DFT results

formula  space group  system  method  lattice contribution to the c-axis thermal conductivity at 600 K from Boltzmann transport theory at the r2SCAN level [W/m-K]
InS₆Sc₃  C2, No. 5  temperature: 600  r2SCAN meta-GGA  1.38
O₆ScY₃  Ia3̄, No. 206  temperature: 600  r2SCAN meta-GGA  4.49